Calculated properties

Hf3Ti [#187] by r2SCAN, from the Fermi surface → average plasma frequency ω_p 3.83 eV
B2 ZrCo [Pm-3m] by r2SCAN, from the Fermi surface → average plasma frequency ω_p 5.11 eV
CoGaSn [#216] by r2SCAN, from the Fermi surface → average plasma frequency ω_p 6.42 eV
NdBiBr [#129] by r2SCAN+rVV10, from the Fermi surface → average plasma frequency ω_p 4.01 eV
Zn2AsSe [P-4m2] by r2SCAN, from the Fermi surface → average plasma frequency ω_p 3.98 eV
BiWSe2 [#187] by r2SCAN+rVV10, from the Fermi surface → average plasma frequency ω_p 5.58 eV
Zr2CN [P4/mmm] by r2SCAN, from the Fermi surface → average plasma frequency ω_p 6.16 eV
Mg2Hg [#129] by r2SCAN, from the Fermi surface → average plasma frequency ω_p 7.33 eV
Ta4CN3 [#221] by r2SCAN, from the Fermi surface → average plasma frequency ω_p 9.66 eV
Cu2ZnGe [Fm-3m] by r2SCAN, from the Fermi surface → average plasma frequency ω_p 7.12 eV
Cu3Ga5Al3 [I4mm] by r2SCAN, from the Fermi surface → average plasma frequency ω_p 6.91 eV
L12 ScAl3 by r2SCAN, from the Fermi surface → average plasma frequency ω_p 5.94 eV
HfGa2Al [#123] by r2SCAN, from the Fermi surface → average plasma frequency ω_p 7.60 eV
ThZr2Pd [#63] by r2SCAN, from the Fermi surface → average plasma frequency ω_p 3.49 eV
Y5Ir3 [#130] by r2SCAN, from the Fermi surface → average plasma frequency ω_p 1.55 eV
Pd5Si3 [Pbam] by r2SCAN, from the Fermi surface → average plasma frequency ω_p 4.31 eV
AgGaAl2 [R-3m] by r2SCAN+rVV10, from the Fermi surface → average plasma frequency ω_p 9.17 eV
Te3Se [#12] by r2SCAN+rVV10, from the Fermi surface → average plasma frequency ω_p 9.01 eV
Li12Mg3Si4 [#220] by r2SCAN, from the Fermi surface → average plasma frequency ω_p 1.39 eV
Mo2I [#164] by r2SCAN, from the Fermi surface → average plasma frequency ω_p 6.67 eV
Sn4As3Se [I4/mmm] by r2SCAN, from the Fermi surface → average plasma frequency ω_p 5.86 eV
TiMoN2 [#59] by r2SCAN, from the Fermi surface → average plasma frequency ω_p 2.29 eV
SnBi3Sb6 [#166] by r2SCAN+rVV10, from the Fermi surface → average plasma frequency ω_p 1.79 eV
RbNi2P2 [#139] by r2SCAN, from the Fermi surface → average plasma frequency ω_p 4.75 eV
ZrZn [#221] by r2SCAN, from the Fermi surface → average plasma frequency ω_p 1.90 eV
IrZn2 [#139] by r2SCAN+rVV10, from the Fermi surface → average plasma frequency ω_p 5.82 eV
TlTe [Fm-3m] by r2SCAN+rVV10, from the Fermi surface → average plasma frequency ω_p 6.42 eV
NdRhSn [#189] by r2SCAN, from the Fermi surface → average plasma frequency ω_p 2.90 eV
Ti5Sn3 [P63/mcm] by r2SCAN, from the Fermi surface → average plasma frequency ω_p 2.08 eV
ScHf3N4 [Pm-3m] by r2SCAN, from the Fermi surface → average plasma frequency ω_p 8.01 eV
Nb2O3F3 [#164] by r2SCAN+rVV10, from the Fermi surface → average plasma frequency ω_p 2.12 eV
LaY2C6 [C2/m] by r2SCAN, from the Fermi surface → average plasma frequency ω_p 6.01 eV